First-principles data

- CuBaN [C2/c], crystal structure from r²SCAN, cell edges b, c, a in order of increasing length: LAK (remark: its Fermi surface is small, so slight doping could change this greatly; it has a gap, or nearly one, in some functional, so may be no metal) average Fermi velocity 2.30 ×10⁵ m/s
- carbon diffusion from below toward the Ta(110) surface, 1.6 × 10¹⁴ C atoms/cm², migration from the most favorable site 2.15–4.3 Å deep to the most favorable one no deeper than 2.15 Å: RPBE on rescaled rev-vdW-DF2 geometries overall activation energy (no ZPE) 1.91 eV
- amorphous Ga₂O₃ (a-Ga₂O₃), O atom (bonded to 3 Ga; 3.35 Å from the defect) at an O vacancy holding one H (charge +1; as H on metal; the missing O was bonded to 3 Ga; nearest metals Ga at 1.7 Å, Ga at 1.8 Å, Ga at 2.4 Å, Ga at 3.0 Å and Ga at 3.1 Å): r²SCAN (remark: not checked against measurements; a learned potential made the glass; includes a lasting rearrangement of the glass; without the cell's charged background, about 0.2 eV higher per unit of positive charge; with the core hole its sign may differ) initial-state O 1s core-level shift (CLS) from the mean O binding energy in the defect-free film -0.77 eV, initial-state chemical shift of the O 1s XPS binding energy from the same atom's defect-free value -0.40 eV
- amorphous multicomponent oxide with In, Ga and Zn cations in a mole ratio of 2:1:1, O atom (bonded to 2 In and 1 Zn at 1.91 to 2.11 Å), pristine, quenched model 2: LAK on r2SCAN geometries (remark: such values missed their lab check; a learned potential made the glass) ¹⁷O quadrupolar coupling constant C_Q 3.98 MHz
- sphalerite ZnTe, C atom occupying a Zn lattice site (CZn): r2SCAN+rVV10 with HSE06 band edges (remark: spin-orbit coupling matters here, and is left out; a charge may not be stable) E(+2/+1) - E_VBM 0.11 eV, E_CBM - E(+2/+1) 2.21 eV
- amorphous indium zinc oxide (1:1 In:Zn) with one O replaced by F, threefold O site in the pristine host, with Zn at 1.96 Å and In at 2.02 and 2.14 Å: HSE06 (relaxed in HSE06) (remark: a learned potential made the glass; not checked against measurements; one site in one model) E_CBM - E(+1/−1) -0.94 eV
- Fe + Ru system (two neutral atoms in free space), collision: head-on, energy: CM frame, electronic state: lowest found: scalar-relativistic MP2 (remark: not checked against measurements) minimum internuclear distance at a collision energy of 30 eV 1.197 Å, minimum internuclear distance at a collision energy of 300 eV 0.798 Å, minimum internuclear distance at a collision energy of 1000 eV 0.599 Å, minimum internuclear distance at a collision energy of 3000 eV 0.4213 Å
- H-terminated Si(111), reaction SnCl4(g) + H* → SnCl3* + HCl(g) (exchange with a surface group; the two bonds swap partners) at a surface Si atom, 1.15 nm² surface cell: transition-state theory on RPBE//r2SCAN+rVV10 (remark: not checked against measurements; other bonds change too) log10 of the pseudo-first-order rate constant (s⁻¹) for reaction of a free site with the gas at 1 Torr and 400 °C -16.6, log10 of the pseudo-first-order rate constant (s⁻¹) for reaction of a free site with the gas at 1 Torr and 600 °C -12.3, log10 of the pseudo-first-order rate constant (s⁻¹) for reaction of a free site with the gas at 1 Torr and 800 °C -9.5, log10 of the pseudo-first-order rate constant (s⁻¹) for reaction of a free site with the gas at 1 Torr and 1000 °C -7.6
- non-crystalline SiO₂ of normal mass density from a bond-switching simulation, reaction Si-O + HF → Si-F + H-O of one molecule with one Si-O bond, initial state with the molecule next to one representative site: d(Si–O) = 1.63 Å, ∠Si–O–Si = 130°, attacked Si neighbors 4 O, leaving O neighbors 2 Si: r2SCAN+rVV10 (remark: the glass is a bond-switching model) Bader charge on the attacked Si atom 3.27 e, Bader charge q(O) of the leaving atom -1.63 e, Bader charge on the F atom of the molecule -0.80 e, Bader effective charge of the H atom that undergoes transfer 0.76 e
- 1.5×10²¹ cm⁻³ In-doped Si₃Ge (P-4m2 host, Ge-site dopant fraction 12.5%), ordered alloy, neutral dopants in a periodic supercell, undoped r2SCAN lattice parameters, without SOC: LAK on r2SCAN geometries (remark: not checked against measurements; the mass is rough, as the band is strongly mixed) doped-to-undoped band velocity ratio at the Fermi surface, corrected for supercell band folding 0.98
- RhSi (100) [Pnma], outer planes as cut: Si/Si/Rh/Rh at depths of 0.0/0.7/1.7/1.8 Å, axes: 5.6 × 3.1 × 6.4 Å: optB88-vdW//rev-vdW-DF2 (remark: not checked against measurements) surface energy σ (at mid-range chemical potentials) 2.3 J m⁻²
- TiO₂(101) (anatase, clean surface), etch step SOCl2(g) → Cl (on 1 Ti) + SOCl (on 1 O and 1 Ti) (SOCl2 breaking its S-Cl bond), 1.16 nm² supercell: r2SCAN+rVV10 (remark: not checked against measurements) E_act (adsorbed reactants → TS) 0.43 eV, TS energy relative to isolated reactants -0.40 eV, reverse activation barrier 0.94 eV, overall energy barrier (largest rise from any state to a later one) 0.43 eV
- acac(ads) + NH₃(ads) → Hacac(ads) + NH₂(ads) on Ir(111), Hacac: acetylacetone (enol), acac: acetylacetonate: r2SCAN+rVV10//rev-vdW-DF2 (remark: the same calculation in rev-vdW-DF2 missed its lab check) energy barrier measured from the isolated adsorbed reactants 1.02 eV
- TiN(111) capped by 1 ML O in the next-layer N positions, with one in three O bearing H, MoCl5 adsorbed on a full inhibitor layer of trimethoxy(propyl)silane (bound by Si(nPr)(OMe)3 + H* → SiC5H13O2* + CH4O; 1.8 per nm²), 1.62 nm² surface unit cell, gas-phase pressure of 10 Pa: transition-state theory on optB88-vdW//r2SCAN+rVV10 (remark: not checked against measurements; each molecule is taken to wait as the bound ion; the adsorbed precursor is ionized, so this holds only at about one per cell; with estimated vibrations) base-10 logarithm of the equilibrium fractional coverage of the intact adsorbate at 400 °C, without reactions -0.4
- bare RuAl(110), C atom (bonded to H and 2 C, and to Ru of the surface; one of 2 alike) of intact adsorbed thiophene, coverage 1.00 per nm²: r2SCAN ΔSCF on r2SCAN+rVV10 geometries (remark: its lab check passed, but had no case like this; at best metastable, as a reacted form is lower) BE(C 1s) relative to the Fermi edge with single-line experimental calibration 284.12 eV
- Ga in place of one Si atom 4.4 Å below the Si-terminated tetragonal MoSi2(112) surface: rev-vdW-DF2 (remark: this method missed its lab check on pure metals) substitution energy E_sub with GaH₃ gas minus 3/2 H₂ as the Ga reservoir and solid Si as the Si reservoir -0.88 eV